First-principles data

Cs2Au3Sb4 (space group Fmmm); r²SCAN+rVV10; ε$_{2}$ at 3 eV excluding the intraband (Drude) term: 13; ε$_{2}$ at 5 eV excluding the intraband (Drude) term: 4.9
KZrVF$_{7}$ (space group Pnna, no. 52); hybrid DFT (HSE06); computed smallest direct gap: 3.43 eV